Computed values

r2SCAN gives an Ga atom occupying an W site in amorphous W2N (averaged over sites) (remark: not checked against measurements; a learned potential made the glass; some hops end in hardly any well; only 1 site gave a value; sites were chosen for an easy hop of the host's atom) a barrier to hop into a neighbouring W vacancy of 2.01 eV and an activation energy of the vacancy hop relative to W's own (barrier difference less binding) of -0.92 eV.

r2SCAN predicts that Rh on W's site in amorphous W4N (mean over sites) (remark: not checked against measurements; a learned potential made the glass; other atoms move most in some hops; sites were chosen for an easy hop of the host's atom) has a barrier to hop into a neighbouring W vacancy of 0.62 eV.

PBEsol on r2SCAN geometries predicts that an Ru atom occupying an W site in amorphous WN (averaged over sites) (remark: not checked against measurements; a learned potential made the glass; sites were chosen for an easy hop of the host's atom) has a barrier to hop into a neighbouring W vacancy of 0.77 eV.

PBEsol on r2SCAN geometries gives Al on W's site in amorphous WN (mean over sites) (remark: not checked against measurements; a learned potential made the glass; only 2 sites gave a value; sites were chosen for an easy hop of the host's atom) a barrier to hop into a neighbouring W vacancy of 0.17 eV.